1. reaction CH2C* → CH2* + C* on Mo/Si-terminated tetragonal MoSi2(110): optB88-vdW//rev-vdW-DF2 (remark: not checked against measurements) reaction energy for separately adsorbed reactants and products 0.50 eV
2. dissociation step *WO(C2H5)Cl3 → *WOCl3 + *C2H5 on the (110) facet of W: RPBE//rev-vdW-DF2 (remark: this method puts whole depositions too far uphill) reaction energy for separately adsorbed reactants and products -1.28 eV